Q: What does HSE06 on r²SCAN+rVV10 geometries give for antipolar o-Hf₀.₅Zr₀.₅O₂ (Pbca) with Sn substituted at 6.25% of the cation sites (0 GPa, Hf₁₅Zr₁₅Sn₂O₆₄ quasirandom supercell, single configuration) (remark: not checked against measurements)?
A: The energy relative to the polar Pca21 phase is -7.8 meV per formula unit.

Task: estimate the HSE06 on r²SCAN+rVV10 geometries result for ZrO₂ with the monoclinic P21/c structure and 6.25% cationic substitution by Si (0 GPa, Zr₃₀Si₂O₆₄ quasirandom supercell, single configuration) (remark: not checked against measurements).
Answer: energy relative to the polar Pca21 phase -57.2 meV per formula unit

Q: What does r²SCAN+rVV10 give for (Y, Sc)-codoped HfO₂ in the antipolar Pbca structure (6.25% and 6.25% cation substitution, respectively, with compensating vacancies at 3.12% of O sites) (0 GPa, Hf₂₈Y₂Sc₂O₆₂ quasirandom supercell, single configuration) (remark: not checked against measurements)?
A: The energy relative to the polar Pca21 phase is -10.1 meV per formula unit.

Task: estimate the HSE06 on r²SCAN+rVV10 geometries result for barium-doped o-HfO₂ (Pbcn), dopant content 9.38% of cation sites, compensating oxygen-vacancy content 4.69% of oxygen sites (0 GPa, Hf₂₉Ba₃O₆₁ quasirandom supercell, single configuration) (remark: not checked against measurements; a more distorted form of the stress-free polar phase is lower).
Answer: energy relative to the polar Pca21 phase -26.8 meV per formula unit

Task: estimate the HSE06 on r²SCAN+rVV10 geometries result for monoclinic ZrO₂ of space group P21/c doped with La (6.25% of cation sites) and Gd (6.25% of cation sites), compensated by vacancies on 3.12% of O sites (0 GPa, Zr₂₈La₂Gd₂O₆₂ quasirandom supercell, single configuration) (remark: not checked against measurements; the polar phase is strongly distorted).
Answer: energy relative to the polar Pca21 phase -23.6 meV per formula unit

Task: estimate the r²SCAN+rVV10 result for P21/c HfO₂ co-doped with 12.5% Sc on the cation sublattice and 6.25% F on the anion sublattice (0 GPa, Hf₂₈Sc₄O₆₀F₄ quasirandom supercell, single configuration) (remark: not checked against measurements).
Answer: energy relative to the polar Pca21 phase -43.3 meV per formula unit

Task: estimate the DFT-LDA result for Ba-doped tetragonal (P42/nmc) Hf₀.₅Zr₀.₅O₂ with Ba on 3.12% of cation sites and compensating vacancies on 1.56% of O sites (0 GPa, Zr₁₆Hf₁₅BaO₆₃ quasirandom supercell, single configuration) (remark: the same calculation in r2SCAN+rVV10 missed its lab check; the tetragonal cell is distorted, and is tetragonal only on average).
Answer: energy relative to the polar Pca21 phase 21.7 meV per formula unit

Q: What does DFT (PBEsol) give for antipolar o-Hf₀.₅Zr₀.₅O₂ (Pbca) with 6.25% anion-site N doping compensated by V_O on 3.12% of O sites (0 GPa, Hf₁₆Zr₁₆O₅₈N₄ quasirandom supercell, single configuration) (remark: not checked against measurements)?
A: The energy relative to the polar Pca21 phase is 5.1 meV per formula unit.